Simulation summary

compound & space group & method & energy relative to the C2/m order with 56% unlike pairs [meV/atom] \\
\hline
monoclinic BiSbSeTe2 & Cm & PET-OMAD-S+D3(BJ) (machine-learned potential) & 0.931 \\